{"compound": "IrSi", "space_group": "Pnma", "system": "free-standing 0.59 nm diameter [001] nanowire, 12 atoms per repeat, as Ir6Si6, 300 K, current along the wire", "method": "PBEsol on rescaled r²SCAN geometries", "remark": "not checked against measurements; partly reconstructed from the ideal cut; its moments gain little, and may vanish with more k-points", "conductance in the ballistic limit (Fermi energy shifted by -0.2 eV) [G₀]": 2.24, "conductance in the ballistic limit (Fermi energy shifted by -0.1 eV) [G₀]": 2.49, "conductance in the ballistic limit (Fermi energy shifted by +0.1 eV) [G₀]": 2.09, "conductance in the ballistic limit (Fermi energy shifted by +0.2 eV) [G₀]": 2.14}
{"compound": "WSi2", "space_group": "I4/mmm, #139", "system": "isolated [100] wire in vacuum, 1.06 nm in diameter,, 21 atoms/cell, cell formula W7Si14, 300 K, I ∥ wire axis", "method": "PBEsol + non-self-consistent spin-orbit coupling on rescaled r²SCAN geometries", "remark": "not checked against measurements; functionals differ widely on its moments; its moments gain little, and may vanish with more k-points", "conductance in the ballistic limit (Fermi energy shifted by -0.2 eV) [G₀]": 5.45, "conductance in the ballistic limit (Fermi energy shifted by -0.1 eV) [G₀]": 4.60, "conductance in the ballistic limit (Fermi energy shifted by +0.1 eV) [G₀]": 4.82, "conductance in the ballistic limit (Fermi energy shifted by +0.2 eV) [G₀]": 6.04}
{"compound": "Pd2Si", "space_group": "P-62m", "system": "free-standing 0.45 nm diameter [0001] nanowire, 4 atoms per repeat, as Pd2Si2, 300 K, current along the wire", "method": "RPBE on rescaled r²SCAN geometries", "remark": "not checked against measurements; partly reconstructed from the ideal cut; gapped, so only thermal carriers conduct and the value is very unsure", "ballistic conductance G_b [G₀]": 0.0009, "area-normalized ballistic conductance [×10¹⁵ S/m²]": 0.0004, "ballistic conductance per unit area relative to bulk": 0.0009, "σ/σ_bulk (same constant τ)": 0.0001}
{"compound": "PtAl", "space_group": "P213", "system": "free-standing 0.95 nm diameter [100] nanowire, 24 atoms per repeat, as Al12Pt12, 300 K, current along the wire", "method": "RPBE on rescaled r²SCAN geometries", "remark": "not checked against measurements; very sensitive to the Fermi level", "conductance in the ballistic limit (Fermi energy shifted by -0.2 eV) [G₀]": 3.42, "conductance in the ballistic limit (Fermi energy shifted by -0.1 eV) [G₀]": 1.91, "conductance in the ballistic limit (Fermi energy shifted by +0.1 eV) [G₀]": 4.86, "conductance in the ballistic limit (Fermi energy shifted by +0.2 eV) [G₀]": 3.25}